amorphous Al2O3 with 7.2 OH per nm², carrying the product of Mo(cht)(CO)3 → Mo(cht)(CO)2* + CO, reaction Mo(cht)(CO)2* + H2 → Mo(cht)(CO)2(H2) (which leaves the surface), 1.11 nm² cell; HSE06-D3(BJ)//r2SCAN+rVV10 (remark: not checked against measurements; one patch of a glass that a learned potential made; the slab has a lower form); activation energy Ea referenced to the adsorbed state: 0.86 eV; apparent activation energy relative to the separated reactants: 0.70 eV; reaction energy from the separated reactants to the adsorbed products: 0.28 eV; energy of the separated products relative to the separated reactants: 1.36 eV; desorption energy E_des of the gas-phase product: 1.08 eV
V_O in amorphous Ga-Zn-O (Ga:Zn = 1:5 at. ratio), average of 6 sites, O surrounded by 1 Ga + 3 Zn, Fermi level set to the CBM, referenced to ½O2; HSE06 (remark: a learned potential made the glass; not checked against measurements); formation energy of the defect in the +2 charge state: 4.17 eV